Calculated properties

formula, space group, case, functional, remark, result
ordered Sn0.2Ge0.8C, "F222, No. 22", -, GFN1-xTB (tight binding), -, volume per atom 12.6 Å³/atom
SnMgO2, "Pm, No. 6", "neutral O vacancy (site 4 of 6), 24-atom cell, chemical potentials of the pure elements", r2SCAN, doubtful: it includes the strain energy of another functional's geometry, E_form 4.45 eV